Computed values

The reaction Ru(EtCp)2 → C14H17Ru* + H* (by C-H scission; Ru(EtCp)2 = bis(ethylcyclopentadienyl)ruthenium) at a full inhibitor layer of butyl(dimethylamino)dimethylsilane (bound by SiMe2(nBu)(NMe2) → SiC8H20N* + ½ H2; 1.3 per nm²) on bare Cu(111) surface (1.48 nm² cell) was studied in r2SCAN+rVV10 (remark: an unconfirmed saddle), where its atoms-in-molecules (AIM) charge of the reacting Cu atom at the transition state equals 0.15 e, its atoms-in-molecules (AIM) charge of the reacting C atom at the transition state equals -0.29 e and its atoms-in-molecules (AIM) charge of the reacting H atom at the transition state equals -0.06 e.